formula; symmetry; system; theory; remark; result
interstitially incorporated Rh in amorphous ZrSiO4; -; averaged over the lowest-energy site in each cell; DD-PBE0 on r2SCAN geometries; "not checked against measurements; a learned potential made the glass"; "transition level above valence band (+3/+2) 2.52 eV; transition level above valence band (+2/+1) 3.27 eV; transition level above valence band (+1/0) 4.38 eV; transition level above valence band (0/-1) 4.92 eV"
amorphous Ga-Zn-O with Ga:Zn = 2:1; -; "O atom (bonded to 1 Ga and 2 Zn; 3.19 Å from the defect) at interstitial H (charge -1; as H on metal; nearest metals Zn at 1.7 Å, Zn at 1.7 Å, Ga at 2.5 Å, Ga at 3.1 Å and Ga at 3.3 Å)"; r²SCAN; "such values missed their lab check; a learned potential made the glass; usually not the lowest form at this charge; includes a lasting rearrangement of the glass"; "quadrupole coupling C_Q of ¹⁷O 4.70 MHz; field-gradient asymmetry η 0.80"
isolated F adatom on Pt(100); -; -; RPBE; the same calculation in r2SCAN+rVV10 missed its lab check on barriers; hopping diffusion barrier in the easiest direction 0.096 eV
HfSiO4; I41/amd; Be on Hf's site; HSE06; -; lowest stable charge -2 e
Si-O bond scission in Si(OH)3-OGa(OH)2(H2O) (Ga silicate cluster model) by aqueous F⁻; -; extra explicit waters: 3, etchant: 1 M, mechanism: associative; r2SCAN-D4/SMD//B3LYP-D4; "this method missed its lab check; a lower path may exist; the metal has fewer neighbors than in many solids, so may react far more easily than its film; the metal may hold too few waters; forms with a further bridge, which can be much lower, were left out"; log10 of the Eyring rate per bond in s⁻¹ (25 °C, 1 mol/L of etchant) 1.1
α-quartz SiO2; P3221; Sn on Si's site next to interstitial Li, charge 0, spin 1/2, about C1 symmetry, nucleus: O with 2 Si at 1.61 Å, 3.24 Å from the atom with the most spin; HSE06; -; net p spin on the atom (in its PAW sphere) 0.014 electrons
β-Si3N4(0001) passivated by 6.0 NH2 and 6.0 NH per nm²; -; etch step (*N)2(*NH)SiF + HF(g) + HF(g) → (*N)2SiF2···*NH2 + HF(g) (HF adding across the Si-N back bond (to *NH), with a second HF as the proton's relay), 1.50 nm² slab cell; ωB97M-V//r2SCAN+rVV10 with a CCSD(T) cluster correction; not checked against measurements; "reaction energy (from the separated reactants to the separated products) 0.28 eV; reaction energy (from the separated reactants to the adsorbed products, before desorption) -0.37 eV; desorption energy of the gaseous product 0.65 eV"
vitreous GeSe2; -; one HCl molecule, bottleneck geometry for a single cell: centre to nearest atom of the empty glass 1.99 Å, shortest guest–glass separation H···Se 2.02 Å; PBE0-D3(BJ) on r2SCAN+rVV10 geometries; "not checked against measurements; a learned potential made the glass; a lower path may be missing"; "barrier to permeation (highest point of the easiest path through the glass, relative to the free gas) 0.50 eV; barrier to diffusion (highest point of the easiest path through the glass, relative to the lowest site) 0.88 eV"
cubic Al3Sc; Pm-3m, No. 221; Cd in solid solution, Δμi ≤ 0 and vacancy E_f ≥ 0 as the only bounds on the rich limits, no limits from other compounds; r²SCAN; this method missed its lab check; "equilibrium activation energy of diffusion by Al vacancies, from its most stable site (Al-rich) 2.56 eV; equilibrium activation energy of diffusion by Al vacancies, from its most stable site (Sc-rich) 1.91 eV"
gas-phase reaction of RhH(CO)3 with HBr giving the oxidative-addition product RhH2Br(CO)3; -; -; ωB97X-D3(BJ); -; Hirshfeld charge on the Rh in the product 0.23 e
bare W(110) surface; -; "In atom (in C2H6In; bonded to 2 C, and to 4 W of the surface) of the adsorbed product of the step InMe3 → InMe2* + Me*, surface coverage 0.88 nm⁻²"; r2SCAN ΔSCF on r2SCAN+rVV10 geometries; "not checked against measurements; the product may have lower forms"; "core-level In 3d5/2 binding-energy shift (relative to In bonded to 3 C in gaseous InMe3, after adding the adsorbate-free surface's work function) -2.15 eV; initial-state part of the In 3d5/2 shift (relative to In bonded to 3 C in gaseous InMe3, after adding the adsorbate-free surface's work function) 0.89 eV; final-state (screening) part of the In 3d5/2 shift (relative to In bonded to 3 C in gaseous InMe3, after adding the adsorbate-free surface's work function) -3.04 eV"
beta-Ga2O3; -; substitutional Re on the Ga site (Re_Ga), Ga site, CN = 6 (O), d_avg = 2.00 Å, M = 0 μB (q = +4), 1 μB (q = +3), metastable at q = +4; HSE06; "the host also self-traps holes; such energies were too low in their lab check"; vertical photoionization energy (hole release from charge +4) 1.59 eV
ordered Hf0.5Zr0.5O2; Pc, No. 7; substitutional Sb on the Hf site (Sb_Hf), spin-polarized, total moment 1 μB at charge state 0 and 0 μB at charge state -1; HISS; "one charge is never the lowest (negative U); such barriers missed their lab check, and real ones can be far lower"; "classical capture barrier from the configuration-coordinate curves (electron capture at charge 0) 0.57 eV; Marcus capture barrier (electron capture at charge 0) 0.53 eV"
the aqueous reaction HF + Si(OH)3(SiH(SiH3)2) → SiF(OH)3 + SiH2(SiH3)2; -; undissociated molecules at 1 mol/L in pure water, no explicit solvent; PBE0-D3(BJ)/SMD//B3LYP-D4; "checked against only a few measurements; the continuum hydrates HF too weakly"; Gibbs energy of reaction at 25 °C -133.4 kJ/mol
amorphous 3:2:1 indium-gallium-zinc oxide; -; "O atom (neighbours Ga at 1.84 Å (which has 4 O), In at 2.12 Å (5 O), In at 2.21 Å (6 O); 2.47 Å from the defect) at an O vacancy (charge 0; the missing O was bonded to 2 In and 2 Ga; nearest metals Ga at 1.7 Å, Ga at 1.8 Å, In at 2.0 Å, In at 2.4 Å and In at 3.5 Å)"; LAK on r2SCAN geometries; "such values missed their lab check; a learned potential made the glass; includes a lasting rearrangement of the glass"; "quadrupole coupling C_Q of ¹⁷O 3.98 MHz; field-gradient asymmetry η 0.16"
amorphous Hf2Si2O5N2; -; reaction Si-O + HCl → Si-Cl + H-O of one molecule with one Si-O bond, at one 1.7 Å bond picked as typical, with the attacked Si bonded to 3 O and 1 N, and the leaving O to 2 Si and 1 Hf at angles of 121° and 127° to the bond, in the product; r2SCAN+rVV10; "a learned potential made the glass; other bonds change too; the molecule splits at another bond first"; "Bader charge of the attacked Si 3.12 e; Bader charge of the leaving O -1.49 e; Bader charge of the molecule's Cl -0.76 e; Bader charge of the transferred H 0.65 e"
the aqueous oxidation of the Si-Si bond of Si(SiH3)F2-SiH3 (a cluster model of silicon) by H2O2; -; 4 further explicit waters, etchant at 1 mol/L, multistep oxidation; r2SCAN-D4/SMD//B3LYP-D4; this method missed its lab check; "Gibbs energy of the reactant complex relative to the separated reactants (25 °C) 24.3 kJ/mol; Gibbs energy of the first transition state relative to the separated reactants (Si-O forms and H transfer, 25 °C) 23.2 kJ/mol; Gibbs energy of the intermediate relative to the separated reactants (adduct, 25 °C) 22.4 kJ/mol; Gibbs energy of the second transition state relative to the separated reactants (Si-O forms, Si-Si breaks, O-O breaks and H transfer, 25 °C) 14.3 kJ/mol; Gibbs energy of the product complex relative to the separated reactants (25 °C) -515.2 kJ/mol"
bare AlN(10-10); -; "surface N atom (bonded to 3 Al, and to C of the adsorbate; 0.1 Å above the adsorbate-free surface's top heavy atom) beside intact adsorbed Mo(CO)6, coverage 1.08 per nm²"; r2SCAN ΔSCF on r2SCAN+rVV10 geometries; "its lab check passed, but had no case like this; a bond of the surface opens"; "core-level N 1s binding energy (from the vacuum level of the adsorbate-free surface, calibrated to one measured line) 402.52 eV; core-level N 1s binding-energy shift (relative to the substrate's own line) 1.41 eV; initial-state part of the N 1s shift (relative to the substrate's own line) 1.36 eV; final-state (screening) part of the N 1s shift (relative to the substrate's own line) 0.05 eV"
Ni monomer at an A step (square microfacet) on Au(111); -; -; r2SCAN+rVV10; -; "distance to the nearest Au atom (at the step's foot) 2.50 Å; Bader charge (at the step's foot) 0.44 e; magnitude of its Hirshfeld spin moment (at the step's foot) 1.05 μB"
N on Si's site near the interface of pseudomorphic Si0.75Ge0.25 on Si(001); -; d_int = 7.9 Å in Si0.75Ge0.25 (interface #1), 1NN shell: 1 Ge, 3 Si; r²SCAN; "one site in one model; one charge is only metastable; the same calculation in HSE06 missed its lab check"; transition level above valence band of Si0.75Ge0.25 (+1/0) -0.11 eV
amorphous 5:1:6 indium-gallium-zinc oxide; -; "O atom (bonded to 2 In and 2 Zn; 3.80 Å from the defect) at interstitial H (charge -1; as H on metal; nearest metals Zn at 1.6 Å, In at 2.0 Å, Zn at 2.4 Å, Zn at 2.6 Å and Zn at 3.2 Å)"; r²SCAN; "such values missed their lab check; a learned potential made the glass; usually not the lowest form at this charge; includes a lasting rearrangement of the glass"; "quadrupole coupling C_Q of ¹⁷O 2.52 MHz; field-gradient asymmetry η 0.81"
reaction CH2CH(CH2)O* + O* → CH2CH(CH)O* + OH* on the Ir(100) surface; -; -; rev-vdW-DF2; this method missed its lab check; activation barrier from the separately adsorbed reactants 0.97 eV
non-crystalline Al2O3 layer over a non-crystalline In3GaZn2O8 underlayer; -; "O atom (bonded to 2 Al at 1.69 to 1.70 Å with an angle of 136°; 3.7 Å from the defect's centre; 1.9 Å into the amorphous Al2O3 from the interface) at an O vacancy (charge +2; 4.2 Å into the amorphous Al2O3 from the interface) in a stack"; r2SCAN ΔSCF on HSE06 geometries; "atoms' shifts narrowly missed their lab check; one small model of the interface; includes a wider rearrangement of the stack; an unsure alignment"; core-level O 1s binding-energy shift (relative to the mean line inside the amorphous Al2O3 without the defect) -0.99 eV
monoclinic Al7BN8; Cm, No. 8; substitutional K on the B site (K_B), alloy with ordered site occupancies; r²SCAN; this charge state isn't settled; "Bader charge of the K atom (defect charge +4) 0.77 e; Bader charge of the K atom (defect charge -2) 0.70 e"